## Pd adatom on suspended single-layer 1H-MoS2 with a single Re_Mo substitution, at its adsorption site
r2SCAN+rVV10 results
remark: the spin state depends on the k-mesh
Hirshfeld magnetic moment of Pd: 0.01 Bohr magnetons
N↑ − N↓: 1 Bohr magnetons